DFT results

[r2SCAN+rVV10] C4H6N7NaO2 (P21/c): electron effective mass m* = 8.40 mₑ
[r2SCAN+rVV10] LiHgPaCl6 (P-31c, #163): energy separation between the two highest valence bands = 0.00 eV
[r2SCAN meta-GGA] Ba8GaSn2 (C2/m, #12): shear modulus = 9.9 GPa, E = 24.6 GPa, Poisson's coefficient ν = 0.25, density = 4.64 g/cm^3, B = 15.9 GPa, universal anisotropy index A^U = 0.54
[r2SCAN+U] K2CeReO6 (P4mm, #99): shortest Re–O bond length = 1.73 Å, shortest Ce–O bond length = 2.19 Å, shortest K–O bond length = 2.89 Å
[r2SCAN meta-GGA] DyPaN2Se (I4mm, #107): ab-plane hole mass = 0.59 mₑ, c-axis hole effective mass = 1.2 mₑ
[r2SCAN meta-GGA] MnPd8Cu2 (C2/m): Fermi-level DOS projected onto Mn 3d orbitals (per eV per Mn atom) = 0.14, Fermi-level DOS projected onto Pd 4d orbitals (per eV per Pd atom) = 0.92, Fermi-level DOS projected onto Cu 3d orbitals (per eV per Cu atom) = 0.27
[r2SCAN meta-GGA] HfCoBC (P4/nmm, #129): heat of formation = -0.63 eV per atom
[r2SCAN meta-GGA] VRh2Pt4 (C2/m, #12): shortest Rh–Pt bond length = 2.63 Å, shortest V–Pt bond length = 2.69 Å